DFT results

We ran PBEsol ΔSCF on r²SCAN+rVV10 geometries on a surface O atom (bonded to H and Si, and to Al of the adsorbate; 0.4 Å below the adsorbate-free surface's top heavy atom) beside intact adsorbed AlMe2(OiPr) on surface of dried amorphous SiO2, with exposed Si atoms under strain and 1.4 free OH per square nanometre (adsorption density 0.69 nm⁻²) (remark: its lab check passed, but had no case like this; one small patch, and a learned potential made the glass; the surface is metastable, as it has a lower form; at best metastable, as a reacted form is lower) and found that its O 1s BE (vs. E_vac of the adsorbate-free surface, one-point calibration to experiment) is 540.23 eV and its O 1s chemical shift referenced to the substrate's own O 1s line is 2.06 eV.

When the reaction Mg(C5H5)2(g) + H* → MgC5H5* + C5H6(g) (exchange with a surface group; the molecule's C atom bonds to the surface group's H atom, and the rest of the molecule stays on the surface) at a surface Al atom on H-terminated AlN(0001) (θ(H) = 3/4, in-plane cell area 1.00 nm²) is calculated with HSE06-D3(BJ)//r²SCAN+rVV10 (remark: not checked against measurements; the product isn't quite the equation's), the reverse barrier from the adsorbed products is 2.47 eV.

We ran HSE06 on the N_O defect in amorphous InGaZnO4 (O site with d(O–Ga) = 1.90 Å, d(O–Zn) = 2.13 Å and d(O–In) = 2.18, 2.25 Å in the defect-free cell, ε_F at CBM, μ = ½E(N2) and ½E(O2)) (remark: a learned potential made the glass; not checked against measurements, and a related check on crystals missed; one site in one model) and found that its formation energy in charge state +1 is 5.77 eV and its formation energy in charge state -1 is 3.81 eV.

We ran LC-ωPBE-D3(BJ)/SMD//B3LYP-D4 on the aqueous cleavage of the Hf-N bond of Hf(NH2)3-NHHf(NH2)3 (a cluster model of a nitrogen-rich nitride of Hf) by H3PO4 (with 3 more explicit water molecules and 1 mol dm⁻³ etchant, entering group attaches to the metal first, not the most favourable route found) (remark: this method missed its lab check; the metal has fewer neighbors than in many solids, so may react far more easily than its film; the metal may hold too few waters; ωB97M-V's barriers on metals are below measured ones; forms with a further bridge, which can be much lower, were left out) and found that its activation free energy at 25 °C (largest rise from the reactants or any earlier minimum) is 92.2 kJ mol⁻¹.